Calculated properties

clean Cu(111), reaction Ru(tmm)(CO)3 → Ru(tmm)(CO)2* + CO* (Ru(tmm)(CO)3 = tricarbonyl(trimethylenemethane)ruthenium) at a full inhibitor layer of butanoic acid (bound by nPrCOOH → C4H7O2* + ½ H2; 6.1 per nm²), 1.48 nm² supercell by r2SCAN+rVV10 (remark: not checked against measurements; a higher saddle may lie on the way; a surface atom is drawn up, over an unknown barrier; an unconfirmed saddle; the inhibitors move aside, over an unknown barrier) => transition-state level, with the zero of energy at the separated reactants 2.72 eV, activation barrier from the adsorbed state 3.12 eV, transition-state energy difference between the inhibited and uninhibited surfaces (inhibited − uninhibited, each at its best site) 3.34 eV
amorphous SiO2 surface bearing 4.1 OH groups per nm², triisobutylaluminium adsorbed on a full inhibitor layer of (dimethylamino)trimethylsilane (bound by SiMe3(NMe2) + H* → SiC3H9* + C2H7N; 2.8 per nm²), less one molecule per cell,, 1.45 nm² slab cell, gas phase at 10 Pa by transition-state theory on r2SCAN+rVV10 (remark: not checked against measurements; one patch of a glass that a learned potential made; the slab has a lower form; with estimated vibrations) => lg θeq for molecular adsorption at 250 °C, with no reactions considered -6.8
clean Ru(0001), tetrakis(dimethylamido)hafnium adsorbed on a full inhibitor layer of (diethylamino)trimethylsilane (bound by SiMe3(NEt2) → SiC7H18N* + ½ H2; 1.9 per nm²), less one molecule per cell,, 1.57 nm² slab cell, gas phase at 10 Pa by transition-state theory on rev-vdW-DF2//r2SCAN+rVV10 (remark: not checked against measurements; the inhibitors move aside, over an unknown barrier; with estimated vibrations) => lg θeq for molecular adsorption at 250 °C, with no reactions considered 0.0
TiN(100) (clean surface), MoO2Cl2 adsorbed on a full inhibitor layer of butanoic acid (bound by nPrCOOH → C4H7O2* + ½ H2; 5.6 per nm²), 1.78 nm² supercell by optB88-vdW//r2SCAN+rVV10 (remark: not checked against measurements; the adsorbed precursor is ionized, so this holds only at about one per cell) => adsorption energy of the intact molecule, negative when bound -0.82 eV
hydroxylated monoclinic HfO2(-111), with 2.3 terminal OH and 2.3 bridging OH per nm², reaction [C6H6N]* + MoCl5 → Cl* + [C6H6N]MoCl4 at a full inhibitor layer of aniline (bound by aniline + OH* → C6H6N* + H2O; 4.6 per nm²), 1.31 nm² cell by r2SCAN+rVV10 (remark: not checked against measurements; a higher saddle may lie on the way; an unconfirmed saddle) => transition-state level, with the zero of energy at the separated reactants 2.19 eV, activation barrier from the adsorbed state 2.86 eV
clean W(110), reaction Al(iBu)3 → Al(iBu)2* + iBu* (Al(iBu)3 = triisobutylaluminium) at a full inhibitor layer of aniline (bound by aniline → C6H6N* + ½ H2; 2.7 per nm²), 1.48 nm² supercell by r2SCAN+rVV10 (remark: not checked against measurements; an unconfirmed saddle) => transition-state level, with the zero of energy at the separated reactants 1.53 eV, activation barrier from the adsorbed state 2.99 eV, transition-state energy difference between the inhibited and uninhibited surfaces (inhibited − uninhibited, each at its best site) 4.56 eV
amorphous Al2O3 with 7.2 OH per nm², reaction [C8H11O2Si]* + Mo(CO)6 → [C8H11O2Si]Mo(CO)5* + CO at a full inhibitor layer of trimethoxy(phenyl)silane (bound by SiPh(OMe)3 + H* → SiC8H11O2* + CH4O; 1.8 per nm²), 1.11 nm² cell, gas at 10 Pa by transition-state theory on HSE06-D3(BJ)//r2SCAN+rVV10 (remark: not checked against measurements; one patch of a glass that a learned potential made; the slab has a lower form; with estimated vibrations) => Arrhenius activation energy for reaction from the adsorbed state (250 °C) 1.38 eV, log10 of the forward rate constant from the adsorbed state (s⁻¹) at 250 °C -0.4, lg(k_rev/s⁻¹), T = 250 °C 7.5, lg of the reactive collision probability at the surface at 250 °C -12.0